First-principles data

DFT-r2SCAN predicts that MgPd₂Si (Fm3̄m, #225) has a density of 7.67 g/cm3, a decomposition energy (negative if stable) of 85 meV atom⁻¹, a cohesive energy of 4.25 eV atom⁻¹ and a DOS(E_F) of 0.35 per eV per atom.
DFT-r2SCAN predicts that K₂Li₃Sb (P3m1, #156) has a net spin moment of 0.04 μB per atom.
DFT-r2SCAN predicts that La₂Pd₂Y (P4/mbm, #127) has an atomic volume of 26.5 Å3/atom.
r2SCAN+rVV10 with independent particles and r2SCAN+rVV10's gap gives AsKSr (P4/nmm, #129) an independent-particle electronic dielectric constant of 5.96 and a difference in optical absorption threshold between polarizations of 0.20 eV.
DFT-r2SCAN gives Be₄Ir₄OsPt (P4/mmm, #123) an atomic volume of 11.5 Å3/atom.
DFT-r2SCAN gives CdO₄Pb₃ (P6₃/m, #176) a net spin moment of 0.00 μB per atom.
DFT-r2SCAN predicts that Ti5Ru7Sb3 (R3m) has a density of 9.20 g/cm3 and a DOS(E_F) of 0.528 per eV per atom.
optB88-vdW predicts that Bi₂HgSe₂Te₂ (R3̄m, #166) has a density of 7.94 g/cm3.